{"compound": "C3 Hf2 Si1 W2", "space_group": "P63/mmc", "method": "MACE-MPA-0 (machine-learned potential)", "single-crystal elastic constant C44 [GPa]": 150.7, "Poisson's ratio (Hill)": 0.297}
{"compound": "Ge1 Hg1 Te4 Tl2 (100)", "space_group": "I-42m", "system": "12.5 Å thick", "method": "PBEsol", "E_surf [J/m2]": 0.19}
{"compound": "ZrGe", "space_group": "Pnma", "method": "PBEsol", "mean density of states in a window of roughly ±0.2 eV centred on EF [states/eV per atom]": 0.240}
{"compound": "Mg2Pd3Sn", "space_group": "P-3m1", "system": "(10-10) surface, 11.7 Å film", "method": "PET-OMat-S (machine-learned potential)", "E_surf [J/m2]": 1.02}
{"compound": "Co2 Ti2 Y1 (100)", "space_group": "I4/mmm", "system": "12.3 Å thick", "method": "HISS", "remark": "doubtful: it includes the strain energy of another functional's geometry", "E_surf [J/m2]": 1.84}
{"compound": "Al4 Cu1 (10-11)", "space_group": "R-3m", "system": "12.1 Å thick", "method": "r²SCAN", "E_surf [J/m2]": 1.05}
{"compound": "Br2 F1 Y1", "system": "tellurium incorporated on the bromine sublattice in a sheet, 1 in every 18 substituted", "method": "r²SCAN", "E_vac − E_VBM [eV]": 6.75}
{"compound": "B1 Ba1 F3 O1", "space_group": "P21/c", "system": "sulfur incorporated on the fluorine sublattice (site 1 of 3), 1 in every 24 substituted", "method": "PBEsol", "remark": "doubtful: the cell isn't fully relaxed", "ΔE_sub [eV]": 5.87}
{"compound": "wattersite (CrHg5O6)", "system": "neutral vacancy on the mercury sublattice (site 2 of 3), vs. pure elements, 24 atoms/cell", "method": "MS2", "remark": "doubtful: it includes the strain energy of another functional's geometry", "ΔEf [eV]": 1.37}
{"compound": "Au4 In1 Sn2", "space_group": "Pbam", "method": "LDA", "mean density of states in a window of roughly ±0.4 eV centred on EF [states/eV per atom]": 0.351}
{"compound": "As1 P1", "space_group": "R-3m", "system": "sulfur incorporated on the phosphorus sublattice, 1 in every 26 substituted", "method": "HSE06+D3(BJ)", "mean density of states in a window of roughly ±0.4 eV centred on EF [states/eV per atom]": 0.134}
{"compound": "B1 Ga1 N2 (11-20)", "space_group": "P3m1", "system": "8.6 Å thick", "method": "HSE06", "calculated energy gap [eV]": 3.33}
{"compound": "KHSeO3", "space_group": "P-1", "method": "PBEsol", "cell volume per atom [Å³ per atom]": 14.1}
{"compound": "Zn4SiGe3O12", "space_group": "P-1", "method": "Hartree-Fock", "remark": "doubtful: it includes the strain energy of another functional's geometry", "formation energy referenced to the Pnma phases of ZnGeO3 and ZnSiO3 [meV per atom]": 4.962}
{"compound": "W", "space_group": "Im-3m", "method": "r2SCAN+rVV10", "mean density of states in a window of roughly ±0.4 eV centred on EF [states/eV per atom]": 0.473}
{"compound": "Al8 Ir1 Ni2 Pt1 Ru4", "space_group": "Fmm2", "method": "PET-OMat-S (machine-learned potential)", "shear modulus (VRH average) [GPa]": 101.9, "isotropic Young's modulus in the Voigt–Reuss–Hill (VRH) scheme [GPa]": 259.0, "highest Gamma-point phonon wavenumber of the calculated cell [cm-1]": 393.5, "formation energy referenced to the Pmm2 phases of Ru2PtNiAl4 and Ru2IrNiAl4 [meV per atom]": 3.114, "Poisson's ratio (Hill)": 0.271, "longitudinal sound speed in the polycrystalline material [km s⁻¹]": 6.086}